rhombohedral LaAlO3 (R-3c, rhombohedral), La-site B, μ_i = μ_i(pure element) for every species by HSE06 (remark: a lower state may be missing; a hybrid suits this metal reservoir poorly; not checked against measurements) → defect formation energy E^f for a mid-gap Fermi level 5.75 eV, defect charge state q (E_F at midgap) 0.00 e, formation energy (charge +1, Fermi level at VBM) 5.29 eV, formation energy (charge 0, Fermi level at VBM) 5.75 eV